DFT results

Calculations on an O atom (bonded to 1 In, 1 Ga and 1 Zn; 2.29 Å from the defect) at interstitial H (charge -1; as a hydroxyl; nearest metals Ga at 2.4 Å, Ga at 2.5 Å, Zn at 2.5 Å, Ga at 2.8 Å and In at 2.8 Å) in amorphous InGaZnO4 (cooled at 3 K/ps) with LAK on r2SCAN geometries (remark: such values missed their lab check; a learned potential made the glass; the structure isn't a minimum in HSE06; metals trap two of the electrons, and in HSE06 such forms are almost never as stable as charge +1; includes a lasting rearrangement of the glass) yield a quadrupole coupling C_Q of ¹⁷O of 5.50 MHz.